Computed values

Crystal & Theory & Result \\
\hline
L12 NbIr3(110)/cubic Gd2O3(110) junction & r2SCAN+rVV10 & shortest distance across 1.94 Å; interface dipole 2.06 eV \\
orthorhombic NiGe(001)/rhombohedral Sb2Te3(0001) junction & r2SCAN+rVV10 & shortest distance across 2.66 Å; interface dipole 0.23 eV \\
I4/mmm MoSi2(001) on C2/m In2Ge2O7(010) & r2SCAN+rVV10 & shortest distance across 1.73 Å; interface dipole 0.26 eV \\
I4/mmm MoSi2(110) on P-3m1 Pd3P2S8(0001) & r2SCAN+rVV10 & shortest distance across 2.42 Å; interface dipole -0.78 eV \\
MAX-phase Zr2InN(0001)/orthorhombic CaNb2O4(010) junction & r2SCAN+rVV10 & shortest distance across 3.62 Å; interface dipole 2.18 eV \\
tetragonal W2B(001)/cubic C(100) junction & r2SCAN+rVV10 & shortest distance across 2.11 Å \\
hexagonal WC(10-11)/rhombohedral Sb2Te2Se(0001) junction & r2SCAN+rVV10 & shortest distance across 2.76 Å; interface dipole 0.05 eV \\
tetragonal Sn(110)/monoclinic B4C(010) junction & r2SCAN+rVV10 & shortest distance across 2.23 Å; interface dipole 0.37 eV \\
Fm-3m LaS(100) on Fd-3m ZnGa2O4(100) & r2SCAN+rVV10 & shortest distance across 2.24 Å; interface dipole -2.99 eV \\
Pm-3m TiTc(100) on I41md TaAs(001) & r2SCAN+rVV10 & shortest distance across 2.51 Å; contact potential 0.03 eV \\
orthorhombic Pd2B(010)/anti-Ruddlesden–Popper Ca4Bi2O(001) junction & r2SCAN+rVV10 & shortest distance across 2.71 Å; interface dipole 0.59 eV \\
tetragonal SrNb4O6(001)/cubic CaS(100) junction & r2SCAN+rVV10 & shortest distance across 2.58 Å; interface dipole -0.23 eV \\
Fm-3m NdS(100) on P21/c La2SiO5(010) & r2SCAN+rVV10 & shortest distance across 2.30 Å; interface dipole 0.29 eV \\
F-43m BeS(110) on Ia-3d Y3Al5O12(110) & r2SCAN+rVV10 & shortest distance across 1.56 Å \\
fcc Ac(111)/orthorhombic YF3(101) junction & r2SCAN+rVV10 & shortest distance across 2.68 Å; interface dipole 0.38 eV \\
hexagonal TaSi2(10-10)/tetragonal InGaP2(100) [zincblende (110)] junction & r2SCAN+rVV10 & shortest distance across 2.39 Å; interface dipole -0.82 eV \\